Computed values

At the an optimally tuned hybrid with spin-orbit coupling level, Cu1 La3 Se7 Sn1 in P63, No. 173 shows a theoretical band gap of 2.4 eV.
At the r2SCAN meta-GGA level, Co4 Ga5 Mn1 in P4/mmm, No. 123 shows a theoretical band gap of 0.0 eV.